DFT results

Within PBEsol+DMFT, NiB (Cmcm) is found to have a largest persistent d-electron local moment in the paramagnet of 0.030 Bohr magnetons, a maximum instantaneous local moment of a d shell of 1.054 Bohr magnetons and a QP mass enhancement of 1.167.

Ta2Fe2Ir3Rh (Fmmm) was studied in MACE-MPA-0 (machine-learned potential), where its shear modulus (VRH average) equals 139.7 GPa, its modulus of elasticity (Hill average) equals 359.0 GPa, its isotropic Poisson ratio (VRH) equals 0.285, its vL (polycrystal) equals 5.284 km/s, its vt (polycrystal) equals 2.899 km/s and its Debye temperature ΘD from the average sound velocity equals 395.6 K.

tetragonal CuNiSb (P4/nmm, no. 129) was studied in HSE06, where its E_f equals -0.16 eV atom⁻¹.

Within optB88-vdW, orthorhombic P2S3 (Pmn21, no. 31) is found to have an atomic volume of 24.7 Å³/atom.

Within HSE06+BSE, Ga2AlN3 (I-4m2) (+0.8% uniaxial strain along [110]) is found to have a n at 589 nm including e–h interaction of 2.342.

Within PBEsol, delafossite YCuO2 (R-3m, no. 166) ((0001) in-plane biaxial strain of +1.6%) is found to have a calculated energy gap of 2.53 eV. Measurements on unstrained YCuO2 (phase not stated) find an optical gap of 3.5 eV.

Within SG4, orthorhombic Rb3CuI2 (Immm, no. 71) ((001) in-plane biaxial strain of +1.5%) is found to have an atomic volume of 48.9 Å³/atom.

W3VC2Si2 (P3m1) was studied in PBEsol, where its E_f equals -0.17 eV atom⁻¹.